Simulation summary

Compound	Symmetry	Case	Method	Remark	Result
hexagonal lanthanum oxide	-	Ge replacing La (Ge_La), overall spin moment 0 μB when the defect charge is +1, 1 μB when it is 0	HISS	one charge is never the lowest (negative U)	mass-weighted displacement ΔQ between charge states +1 and 0 3.84 amu^½ Å; max. atomic displacement, +1/0 0.25 Å
subsurface H_i in NiAl(100) (Al termination)	-	1.5 H/nm², most stable site at a depth of 2.15–4.3 Å	r²SCAN+rVV10 on rescaled rev-vdW-DF2 geometries	the same calculation in rev-vdW-DF2 missed its lab check on pure metals	relative energy vs. surface H 1.33 eV
Al,Ta-codoped polar orthorhombic HfO2 (Pca2₁) with 6.25% Al and 6.25% Ta on the cation sites	-	epitaxially strained to the (001) plane of the polar phase at 0% biaxial strain, in its own lowest-energy orientation, single Hf28Al2Ta2O64 SQS	DFT (r2SCAN)	not checked against measurements	total energy difference with respect to the Pca2_1 ferroelectric film 0.0 meV per formula unit
clean Ge(001)-2×1	-	reaction Si3H8(g) → SiH(SiH3)2* + H* (dissociative adsorption; SiH(SiH3)2 goes to the Sn atom and H to the Ge atom) at the two atoms of one dimer (bare Ge and bare Sn), 2.56 nm² cell	HSE06-D3(BJ)//r²SCAN+rVV10	not checked against measurements	E_ads before reaction (negative = bound) -0.94 eV; energy of the product at the best site found, relative to the separated reactants -2.04 eV
pristine (111) facet of Pt	-	ordered monolayer of the sulfonic acid C4H10O3S (R-SO3H → RSO3* + ½ H2, R = butyl), surface density 4.28 molecules per nm², 2 in each cell	BEEF-vdW on rev-vdW-DF2 geometries	not checked against measurements	bare-substrate work function 5.92 eV
hydroxylated α-Al2O3(0001) (15.3 bridging OH nm⁻²)	-	reaction O-H* + TaF5 → O-TaF4* + HF (first ligand exchange), in-plane supercell area of 1.37 nm²	transition-state theory on RPBE//r²SCAN+rVV10	r2SCAN+rVV10 missed its lab check on barriers	common logarithm of the rate coefficient in s⁻¹ for reaction from the adsorbed state at T = 100 °C -3.9; common logarithm of the rate coefficient in s⁻¹ for reaction from the adsorbed state at T = 200 °C -0.7; common logarithm of the rate coefficient in s⁻¹ for reaction from the adsorbed state at T = 300 °C 1.3; common logarithm of the rate coefficient in s⁻¹ for reaction from the adsorbed state at T = 400 °C 2.8
Ga/Ti(0001) (single adatom)	-	-	r²SCAN+rVV10	this method missed its lab check on metal adatoms	Eb of the adatom relative to the free atom (negative = bound) -3.408 eV
amorphous 2:1:3 indium-gallium-zinc oxide	-	H atom (of a hydroxyl; nearest O at 0.972 and 2.18 Å; its O has Zn at 2.07 Å (which has 4 O), In at 2.18 Å (6 O), In at 2.38 Å (5 O)) at interstitial H (charge -1; as a hydroxyl; nearest metals Zn at 2.5 Å, In at 2.5 Å, Zn at 2.5 Å, Zn at 2.6 Å and In at 2.7 Å)	HSE06 on r²SCAN geometries	such values missed their lab check, which had only other elements; a learned potential made the glass; it may ionize in a larger cell; metals trap two of the electrons, and in HSE06 such forms are almost never as stable as charge +1	nuclear quadrupole coupling constant C_Q of ²H 0.279 MHz; ηQ 0.02
reaction of Rh(acac)2* with H* to form Rh(acac)* and Hacac* on the Rh(100) surface	-	Hacac: acetylacetone (enol), acac: acetylacetonate	r²SCAN+rVV10//rev-vdW-DF2	this method puts whole depositions too far uphill	reaction energy relative to isolated adsorbed species, without coadsorbate interactions -0.07 eV
H elimination from the CH3CH(CH2)CH3 ligand of Ru(CH3CH(CH2)CH3)Cl3* to Ru(CH3C(CH2)CH3)Cl3* + H* on Al/Ru-terminated RuAl(110)	-	-	optB88-vdW//rev-vdW-DF2	this method puts whole depositions too far uphill	reaction energy relative to isolated adsorbed species, without coadsorbate interactions -0.10 eV
gaseous MgCp(SiH3)⁻	-	doublet, anion of: (cyclopentadienyl)(silyl)magnesium	ωB97X-D3(BJ)	-	ZPE correction 2.889 eV
reaction Ru(tmm)(CO)3* → Ru(CH2C(CH)CH2)(CO)3* + H* on Ru(10-15) precovered with 2.4 tmm per nm²	-	1.69 nm² cell, tmm: trimethylenemethane	harmonic transition-state theory on rev-vdW-DF2	this method missed its lab check on clean surfaces' barriers; a ligand is bound by another atom than usual; the barrier may be far too high, as the path may not begin at the reactant's lowest pose; may be too fast, as any rise to the separated fragments isn't counted	log10 k_fwd (s⁻¹) at 200 °C 8.0; log10 k_fwd (s⁻¹) at 300 °C 9.1; log10 k_fwd (s⁻¹) at 400 °C 10.0
hexagonal rhenium (Re)	P6_3/mmc	suspended 0.48 nm diameter [10-10]-oriented nanowire, longitudinal transport at 300 K, 6 atoms per period	DFT (r2SCAN)	not checked against measurements; magnetic here, unlike the bulk, perhaps spuriously; functionals differ widely on its moments; another spin state competes; another spin state is nearly tied, and may conduct very differently	G_ball 1.53 G₀; area-specific ballistic conductance G_bal/A 0.641 ×10¹⁵ S/m²; ratio of ballistic conductance per cross-sectional area to that of the bulk 0.576; conductivity normalised by its bulk value at the same constant τ 0.354; majority-spin fraction of the ballistic conductance 35 %
gaseous RuI2	-	name: ruthenium diiodide	G0W0@ωB97X-D3(BJ)//ωB97X-D3(BJ)	not checked against measurements	EB of occupied level 13 (numbered from the HOMO, degenerate levels grouped) 13.5 eV; EB of occupied level 14 (numbered from the HOMO, degenerate levels grouped) 20.8 eV; EB of occupied level 15 (numbered from the HOMO, degenerate levels grouped) 21.3 eV
SiO2 on 4H-SiC(0001) and (000-1)	-	O atom (bonded to 1 H at 1.02 Å and 2 Si at 1.76 to 1.81 Å; bonded to the added H; 2.7 Å into the amorphous SiO2 from the interface at the Si face (0001) of 4H-SiC) at an O vacancy with added 2 H (charge +2; 1.2 Å into the amorphous SiO2 from the interface at the Si face (0001) of 4H-SiC) in a stack	HSE06 ΔSCF	atoms' shifts narrowly missed their lab check; one small model of the interface; the passivant doesn't stay bonded at the defect	O 1s binding energy shift relative to the average inside the defect-free amorphous SiO2 2.64 eV
O vacancy with extra H near the As-terminated In0.5Ga0.5As(001)/Al2O3 interface	-	5.2 Å into amorphous Al2O3 from interface 1, the upper As-terminated In0.5Ga0.5As(001) face against Al2O3	hybrid DFT (HSE06)	one site in one model; a lower structure may be missing; not checked against measurements	hydrogen binding energy referenced to the free atom (Fermi energy at the In0.5Ga0.5As valence-band maximum, positive if favourable) 2.45 eV; H binding energy relative to the gas-phase atom (positive when bound, EF midway between the VBM and CBM of In0.5Ga0.5As) 2.71 eV; energy released on binding a free H atom with the Fermi level at the bottom of the In0.5Ga0.5As conduction band 2.97 eV
tetragonal zirconium silicate (ZrSiO4)	I4_1/amd	La–La defect pair (La_Zr–La_Zr), charge +2, spin 2, about C2 symmetry, nucleus: O with 1 Si at 1.65 Å and 1 Zr at 2.12 Å, with the most spin, mean of 2 alike	r²SCAN on HSE06 geometries	the defect's images may have set the spin's place	¹⁷O quadrupolar coupling constant CQ -8.21 MHz; local spin population from Voronoi analysis 0.517 electrons
Al3Ti	I4/mmm	free-standing 1.83 nm thick (112) film, D022 structure, 8 atomic layers, 300 K, current along [1-10]	RPBE on rescaled r²SCAN geometries	not checked against measurements; functionals differ widely on its moments	width-normalised Sharvin conductance GSh/W 7.59 G₀/nm; area-specific ballistic conductance G_bal/A 0.317 ×10¹⁵ S/m²; ratio of ballistic conductance per cross-sectional area to that of the bulk 0.663; conductivity normalised by its bulk value at the same constant τ 0.396
polar orthorhombic (Pca21) ZrO2 with Ge on 3.12% of the cation sites and Ce on 3.12% of the cation sites	-	stress-free, one quasi-random Zr30GeCeO64 cell	r²SCAN+rVV10	-	Ge effective coordination number 5.7; d_mean(Ge), bond length 1.934 Å; Zr effective coordination number 6.6; d_mean(Zr), bond length 2.143 Å; Ce effective coordination number 6.7; d_mean(Ce), bond length 2.262 Å
InGaZnO4 (R3m) with Ti on 4% of the Zn sites (4.9×10²⁰ cm⁻³)	-	crystal with Ga and Zn in separate layers, periodic array of neutral dopants, at the undoped r2SCAN lattice, no spin-orbit coupling	DFT (r2SCAN)	the same calculation in HSE06 missed its lab check	calculated change in the gap between the host-like VBM and CBM on doping 0.001 eV
gas-phase ligand exchange between TaH2F3 and SiH4 to form TaH3F2 and SiH3F	-	-	ωB97M-V//ωB97X-D3(BJ)	not checked against measurements	activation enthalpy ΔH‡ at 298 K for the singlet pathway from isolated reactants 55.5 kJ/mol
monoclinic gallium oxide	-	Zn–Al defect pair (Zn_Ga–Al_Ga), charge state 0, total spin 1/2, Ga sites with CN = 4 (avg. Ga–O 1.84 Å) and CN = 6 (avg. 2.00 Å), point group ≈ C1	DD-PBE0 on HSE06 geometries	-	total net spin on aluminum atoms -0.01 electrons; total net spin on gallium atoms -0.02 electrons; total net spin on oxygen atoms 1.02 electrons; total net spin on zinc atoms 0.00 electrons
the third transition state in the aqueous cleavage of the Si-O bond of SiF3-OTi(OH)3 (a cluster model of a silicate of Ti) by H3PO4	-	3 further explicit waters, etchant at 1 mol/L, associative path; at this point: Si-O breaks	ωB97M-V/SMD//B3LYP-D4	the vibrations don't confirm a saddle	Si-O Wiberg bond order (bond to the leaving group) 0.13; net atomic charge of the silicon centre from intrinsic atomic orbitals 2.11 e; IAO charge on the leaving O -0.74 e
clean Si0.5Ge0.5(100)-p(2×2) with buckled dimers	-	reacted BF3 (split into BF2 (on Ge) and F (on Si)), surface coverage 0.82 nm⁻²	r²SCAN on r²SCAN+rVV10 geometries	one random arrangement of the alloy; other products may be lower	change in the vacuum energy level from the adsorbate-free to the adsorbate-covered surface 0.27 eV
*SiHCl3 → *SiHCl2 + *Cl on the Si/Ti-terminated Ti5Si3(0001) facet	-	-	harmonic transition-state theory on RPBE//rev-vdW-DF2	the saddle has no imaginary mode on a rigid slab; the program warned about an electronic state; the barrier may be too low, as DFT didn't follow the whole path; it probably has a faster way to split	log10 of the reaction probability per gas-surface collision at 300 °C 0.0
Sn dopant at a symmetric tilt grain boundary in bcc Mo (Σ17, boundary plane (530), rotation axis [001])	-	solute in place of Mo, solute density per area 1.15 nm⁻²	DFT (r2SCAN)	-	d_min(Sn-Mo) 2.76 Å; net Bader charge of the Sn solute atom -0.20 e; normal expansion relative to the clean grain boundary 0.05 Å
an adatom of Pd on free-standing monolayer 1T-HfSe2	-	-	r²SCAN+rVV10	depends on the cell's size; the carrier is lower when delocalised; such values missed their lab check	transition level ε(+/0) measured from the VBM -0.45 eV; transition level ε(+/0) measured down from the CBM 1.41 eV; defect level ε(+1/0) with respect to the vacuum level -6.35 eV
HF2⁻-induced splitting of Si(OH)2F-OSi(OH)3 (SiO2 model cluster) at its Si–O bond under aqueous conditions	-	4 extra explicit H2O, [etchant] = 1 M, associative pathway	PBE0-D3(BJ)/SMD//B3LYP-D4	this method missed its lab check; the change with temperature is unreliable; the vibrations don't confirm a saddle	log10 k (Eyring, per bond, k in s⁻¹, 80 °C, 1 M etchant) 5.8
TaN(001)/a-HfO2/TaN(001) MIM structure with 4.8 added oxygen atoms per nm²	-	Hf atom (bonded to 6 O at 1.97 to 2.37 Å and 1 N at 2.19 Å; 2.2 Å from the defect's centre; 2.7 Å into the amorphous HfO2 from the electrode's outer plane) at an O vacancy (2.0 Å into the amorphous HfO2 from the electrode's outer plane) in a stack	r²SCAN ΔSCF	atoms' shifts narrowly missed their lab check; one small model of the interface; the stack has a lower, rebuilt form; includes a wider rearrangement of the stack; atoms move off their sites; without the defect, a final state screened by an electron from the metal, up to 1 eV under the poorly screened one; a final state screened by an electron from the metal, up to 1 eV under the poorly screened one; the frozen core made Hf's shifts 21% too large in test molecules	ΔEB(Hf 4f) relative to the same atom in the defect-free system -0.40 eV
wurtzite gallium nitride	-	W in an interstitial position (W_i), charge 0, atom: N with 4 Ga at 1.95 to 1.96 Å, 4.2 Å from the defect	DFT (r2SCAN)	metastable, as the same atoms form a lower defect	net Bader charge on N in the ground state -1.61 e; N Bader charge variation ΔQ with respect to the perfect lattice 0.00 e
silicon-rich hydrogenated amorphous silicon nitride (SiN:H) with 13% H (modelled as Si52N56H16)	-	one N2 molecule, at one cell's lowest site, centred 2.39 Å from the nearest atom of the undisturbed glass, closest contact N to H 2.32 Å, at rest	r²SCAN+rVV10	the glass is a bond-switching model; for the intact gas, which may also react with the glass	net charge of the molecule from Bader analysis -0.07 e; length of the intramolecular bond (r_intra) 1.115 Å; maximum displacement magnitude among the glass matrix atoms 0.20 Å; glass-network distortion energy ΔE_dist 0.05 eV
amorphous In-Ga-Zn oxide (In:Ga:Zn = 2:3:1)	-	O atom (neighbours Ga at 1.79 Å (which has 4 O), In at 2.08 Å (5 O), In at 2.11 Å (6 O)), defect-free, quenched sample 8, 1 eV broadening, energy scale calibrated to ZnO's measured peak	r²SCAN with half a core hole	not checked against measurements; a learned potential made the glass	maximum cross-section σ_max of the 1st of 3 O K-edge absorption peaks 1.23 Mb; absolute height of the 2nd of 3 peaks in the oxygen K-edge absorption spectrum 1.02 Mb; O K-edge XANES peak cross-section (peak 3 of 3) 0.76 Mb